- wurtzite cadmium selenide in P63mc: r2SCAN and r2SCAN+rVV10 ε_∞ 6.36, ε_ionic 3.23, refractive index n 2.52, birefringence δ 0.017, reflectance in the transparent region below the gap 0.187, electronic part of the polarisability (α_el) 8.70 Å³ per formula unit; vs observed: electronic permittivity = 6.2, refractive index = 2.45, size of the birefringence = 0.019 (wurtzite, single crystal)
- Ag2SnSiS4 in Pmn21: r²SCAN ε_∞ 7.19, ε_ionic 9.01, refractive index n 2.68, birefringence δ 0.436, reflectance in the transparent region below the gap 0.209, electronic part of the polarisability (α_el) 29.3 Å³ per formula unit
- zinc scandium indium sulfide (ZnScInS4) in Imma: HSE ε_∞ 6.22, refractive index n 2.49, birefringence δ 0.019, reflectance in the transparent region below the gap 0.183, electronic part of the polarisability (α_el) 22.4 Å³ per formula unit
- La6MnGe2S14 in P3: r2SCAN and PBEsol+U ε_∞ 7.35, ε_ionic 10.1, refractive index n 2.71, birefringence δ 0.015, reflectance in the transparent region below the gap 0.212, electronic part of the polarisability (α_el) 88.6 Å³ per formula unit
- barium scandium oxide (Ba3Sc2O6) in I4/mmm: HSE ε_∞ 3.73, refractive index n 1.93, birefringence δ 0.013, reflectance in the transparent region below the gap 0.101, electronic part of the polarisability (α_el) 21.0 Å³ per formula unit
- Sc2VO4(AsO4) in I-4m2: HSE ε_∞ 3.95, refractive index n 1.99, birefringence δ 0.169, reflectance in the transparent region below the gap 0.109, electronic part of the polarisability (α_el) 16.5 Å³ per formula unit
- MnTaO3F in P-1: HSE ε_∞ 3.54, refractive index n 1.88, birefringence δ 0.113, reflectance in the transparent region below the gap 0.094, electronic part of the polarisability (α_el) 8.49 Å³ per formula unit
- MgGe(PO4)2 in C2/m: r²SCAN ε_∞ 2.91, ε_ionic 5.55, refractive index n 1.70, birefringence δ 0.038, reflectance in the transparent region below the gap 0.068, electronic part of the polarisability (α_el) 11.6 Å³ per formula unit
- C18H20CuN4O6 in P-1: r2SCAN+rVV10 and HSE06 ε_∞ 2.81, ε_ionic 0.89, refractive index n 1.68, birefringence δ 0.366, reflectance in the transparent region below the gap 0.064, electronic part of the polarisability (α_el) 40.8 Å³ per formula unit
- WMoS4 in Cmm2: HSE ε_∞ 10.6, refractive index n 3.25, birefringence δ 1.426, reflectance in the transparent region below the gap 0.281, electronic part of the polarisability (α_el) 20.0 Å³ per formula unit
- AgSnAsS4 in Imma: HSE ε_∞ 9.03, refractive index n 3.00, birefringence δ 0.213, reflectance in the transparent region below the gap 0.251, electronic part of the polarisability (α_el) 27.0 Å³ per formula unit
- Mg2GaSbN4 in Pmn21: HSE ε_∞ 4.87, refractive index n 2.21, birefringence δ 0.122, reflectance in the transparent region below the gap 0.142, electronic part of the polarisability (α_el) 13.8 Å³ per formula unit
- C6H6CeNO8S in P-1: HSE ε_∞ 2.86, refractive index n 1.69, birefringence δ 0.267, reflectance in the transparent region below the gap 0.066, electronic part of the polarisability (α_el) 21.9 Å³ per formula unit
- potassium sodium manganese oxide (K2NaMnO4) in Fddd: HSE ε_∞ 2.79, refractive index n 1.67, birefringence δ 0.025, reflectance in the transparent region below the gap 0.063, electronic part of the polarisability (α_el) 11.1 Å³ per formula unit
- tetraindium triselenide in Pnnm: r2SCAN and r2SCAN+rVV10 ε_∞ 13.0, ε_ionic 14.3, refractive index n 3.60, birefringence δ 0.626, reflectance in the transparent region below the gap 0.320, electronic part of the polarisability (α_el) 37.0 Å³ per formula unit
- SnSiSe4 in P-42c: HSE ε_∞ 6.55, refractive index n 2.56, birefringence δ 0.029, reflectance in the transparent region below the gap 0.192, electronic part of the polarisability (α_el) 25.8 Å³ per formula unit
- Sr2Fe2OS2F2 in I4/mmm: r2SCAN and HSE06 ε_∞ 4.34, ε_ionic 11.8, refractive index n 2.08, birefringence δ 0.242, reflectance in the transparent region below the gap 0.123, electronic part of the polarisability (α_el) 18.3 Å³ per formula unit
- Ba2CoGe2O7 in P-421m: HSE ε_∞ 3.05, refractive index n 1.75, birefringence δ 0.004, reflectance in the transparent region below the gap 0.074, electronic part of the polarisability (α_el) 19.0 Å³ per formula unit
- Ba3YPtRuO9 in C2/m: HSE ε_∞ 4.82, refractive index n 2.19, birefringence δ 0.220, reflectance in the transparent region below the gap 0.140, electronic part of the polarisability (α_el) 29.7 Å³ per formula unit
- β-zirconium nitride iodide: r2SCAN and r2SCAN+rVV10 ε_∞ 6.72, ε_ionic 5.41, refractive index n 2.59, birefringence δ 0.286, reflectance in the transparent region below the gap 0.197, electronic part of the polarisability (α_el) 9.90 Å³ per formula unit
- Ag2CdSiS4 in I-42m: r²SCAN ε_∞ 5.86, ε_ionic 3.07, refractive index n 2.42, birefringence δ 0.034, reflectance in the transparent region below the gap 0.173, electronic part of the polarisability (α_el) 26.3 Å³ per formula unit
- yttrium rhodium oxide (YRhO3) in Pnma: r²SCAN ε_∞ 8.31, ε_ionic 8.99, refractive index n 2.88, birefringence δ 0.201, reflectance in the transparent region below the gap 0.235, electronic part of the polarisability (α_el) 9.65 Å³ per formula unit
- magnesium manganese selenide (Mg4MnSe5) in I-4: r2SCAN+rVV10 and HSE06 ε_∞ 4.44, ε_ionic 2.38, refractive index n 2.11, birefringence δ 0.000, reflectance in the transparent region below the gap 0.127, electronic part of the polarisability (α_el) 32.9 Å³ per formula unit
- paraelectric hexagonal YGaO3: HSE ε_∞ 3.70, refractive index n 1.92, birefringence δ 0.015, reflectance in the transparent region below the gap 0.100, electronic part of the polarisability (α_el) 6.99 Å³ per formula unit
- strontium calcium phosphide (SrCaP2) in P-62m: HSE ε_∞ 6.58, refractive index n 2.57, birefringence δ 0.476, reflectance in the transparent region below the gap 0.193, electronic part of the polarisability (α_el) 16.1 Å³ per formula unit
- calcium molybdenum oxide (Ca6MoO8) in I4/mmm: HSE ε_∞ 3.42, refractive index n 1.85, birefringence δ 0.016, reflectance in the transparent region below the gap 0.089, electronic part of the polarisability (α_el) 22.7 Å³ per formula unit
- spinel Y2MgS4: HSE ε_∞ 4.73, refractive index n 2.18, birefringence δ 0.000, reflectance in the transparent region below the gap 0.137, electronic part of the polarisability (α_el) 22.9 Å³ per formula unit
- manganese indium tantalum oxide (MnInTaO6) in P42nm: HSE ε_∞ 5.54, refractive index n 2.35, birefringence δ 0.107, reflectance in the transparent region below the gap 0.163, electronic part of the polarisability (α_el) 14.5 Å³ per formula unit
- calcium silver iron fluoride (CaAgFeF6) in P42nm: r2SCAN+U and HSE06 ε_∞ 2.35, ε_ionic 4.70, refractive index n 1.53, birefringence δ 0.021, reflectance in the transparent region below the gap 0.044, electronic part of the polarisability (α_el) 9.83 Å³ per formula unit
- cesium gold selenide (Cs2Au2Se3) in C2/c: r2SCAN and r2SCAN+rVV10 ε_∞ 5.34, ε_ionic 2.45, refractive index n 2.31, birefringence δ 0.364, reflectance in the transparent region below the gap 0.157, electronic part of the polarisability (α_el) 32.6 Å³ per formula unit
- mercury cadmium selenide (HgCd2Se3) in Cc: r2SCAN and r2SCAN+rVV10 ε_∞ 8.32, ε_ionic 5.56, refractive index n 2.88, birefringence δ 0.018, reflectance in the transparent region below the gap 0.235, electronic part of the polarisability (α_el) 29.0 Å³ per formula unit
- C6H6AgClO4 in Cmcm: HSE ε_∞ 2.98, refractive index n 1.73, birefringence δ 0.161, reflectance in the transparent region below the gap 0.071, electronic part of the polarisability (α_el) 16.8 Å³ per formula unit